DFT results

| Crystal | Space group | Case | lab value | Theory | Remark | Result |
|---|---|---|---|---|---|---|
| Sc5GeTe5 | C2/m | (100) surface, 18.1 Å film | - | SG4 | - | computed energy band gap 0.00 eV |
| ZnCd5Se3S3 | Pm | - | - | DFT (PBEsol) | - | directionally averaged hole effective mass (harmonic mean) 0.212 m0; Voigt–Reuss–Hill shear modulus 18.05 GPa; Hill Young's modulus EH 49.12 GPa; frequency of the highest optical mode at Γ in the computed cell 299.5 1/cm; Poisson's ratio (Voigt–Reuss–Hill average) 0.360; polycrystalline P-wave velocity 3.981 km s⁻¹ |
| triclinic Ga₃BNAs₃ | P1 | neutral Ga_As (next to 4 Ga), 32-site supercell | - | DFT (LDA) | - | mean density of states in a window of roughly ±0.4 eV centred on EF 0.147 states/eV per atom |
| monoclinic Ag₂HgGeSeTe₃ (010) surface | Cm | 13.3-Å-thick slab | - | DFT (r2SCAN) | - | CBM depth below vacuum 4.78 eV |
| Pd3AuSn | C2/c | (001) surface, 6.9 Å film | - | r2SCAN+SOC | - | vacuum work function 4.85 eV |
| La4InSnGe4 | P4/m | - | - | DFT (PBEsol) | - | mean density of states in a window of roughly ±0.4 eV centred on EF 0.455 states/eV per atom |
| monoclinic K₂ThSnSe₄ | P2/m | neutral Hᵢ, 32-site supercell | - | r2SCAN+rVV10 | doubtful | total magnetization of the cell 0.489 μB; largest atomic spin magnetic moment 0.053 μB |
| monoclinic Fe₂Pd₅ (001) surface | C2/c | 7.0-Å-thick slab | - | DFT (r2SCAN) | - | computed energy band gap 0.00 eV |
| CuGeO₃ (copper germanate) | - | Li_Cu in a sheet, sublattice concentration 1/6 | - | DFT (r2SCAN) | - | CBM depth below vacuum 6.87 eV |
| tetragonal AgGaSe₂ (AGSe) | P-4m2 | - | AgGaSe2 (I-42d): band gap 1.83 eV (direct) | SCAN | - | computed energy band gap 0.24 eV |
| La5Se4S | I4/mmm | (110) surface, 6.0 Å film | - | DFT (PBEsol) | - | vacuum work function 2.70 eV |
| tetragonal Nb₄N₃ | - | Co_Nb (5-fold site), sublattice concentration 1/20 | - | r2SCAN+rVV10 | - | mean density of states in a window of roughly ±0.4 eV centred on EF 0.383 states/eV per atom; spin polarisation of the electronic states near the Fermi level -0.04 %; total magnetization of the cell 2.2 μB; largest atomic spin magnetic moment 2.012 μB |
| Ge₄S₆TeSe | - | 2D sheet | - | DFT (LDA) | doubtful: it includes the strain energy of another functional's geometry | ΔHf -0.22 eV atom⁻¹ |
| Ag2HgGeSe4 | I-42m | (100) surface, 11.8 Å film | - | DFT (PBEsol) | - | computed energy band gap 0.78 eV |
| trigonal Sc₃Ir₂Ga₃ | P31m | Hf_Sc, sublattice concentration 1/9 | - | DFT (r2SCAN) | - | ΔE_sub 0.04 eV |
| tetragonal FeCoPt (110) surface | I4mm | 9.5-Å-thick slab | - | DFT (LDA) | - | mean density of states in a window of roughly ±0.2 eV centred on EF 1.286 states/eV per atom; spin polarisation of the electronic states near the Fermi level -42.53 %; largest atomic spin magnetic moment 2.854 μB |